First-principles data

[r2SCAN with HSE06 band edges] beta-BeO, N atom occupying an O lattice site (N(O)): transition level above valence band (+1/0) = 1.38 eV, transition level below conduction band (+1/0) = 7.76 eV, transition level above valence band (0/-1) = 3.06 eV, transition level below conduction band (0/-1) = 6.08 eV
[HSE06 hybrid DFT] AsGa, Ga–Te defect pair (Ga(As)–Te(As)): binding energy (positive if they attract) (Fermi level at the valence band's top) = -0.01 eV, binding energy (positive if they attract) (Fermi level at mid-gap) = 0.54 eV, binding energy (positive if they attract) (Fermi level at the conduction band's bottom) = 0.58 eV, binding energy (positive if they attract) (between neutral defects) = 1.30 eV
[HSE06 hybrid DFT] BiSb3Se6 in P21/m, Sb vacancy, site 2e at 0.59 0.25 0.64: transition level above valence band (+1/-3) = 0.29 eV, transition level below conduction band (+1/-3) = 0.53 eV
[HSE06 hybrid DFT] hexagonal BaO9Si4 in P-6c2, no. 188, C atom occupying an O lattice site (C(O)), 6k position, fractional coordinates 0.4, 0.26, 0.25 (remark: further charges may be stable): transition level above valence band (-1/-2) = 4.56 eV, transition level below conduction band (-1/-2) = 1.63 eV
[r2SCAN meta-GGA] monoclinic C2CsO2 in C2/m, no. 12, (001) surface plane, outermost layer Cs, subsurface 2 O: tensile surface stress averaged over directions = 0.1 N/m
[HSE06 hybrid DFT] o-HfO2 in Pca21, no. 29, Sc–Si defect pair (Sc(Hf)–Si(Hf)) (remark: the host may rearrange around Sc_Hf–Si_Hf(+1); the host may rearrange around Sc_Hf–Si_Hf(+2)): transition level above valence band (+2/+1) = 0.49 eV, transition level below conduction band (+2/+1) = 5.59 eV
[r2SCAN+rVV10] cubic ordered In0.875Ga0.125P in F-43m, no. 216, (100) surface plane, outermost layer half a plane of In, subsurface 4 P: surface energy = 1.1 J/m2
[HSE06 hybrid DFT] MgSiP1.267As0.733 in I-42d, no. 122, configurationally random alloy: computed band gap = 1.9 eV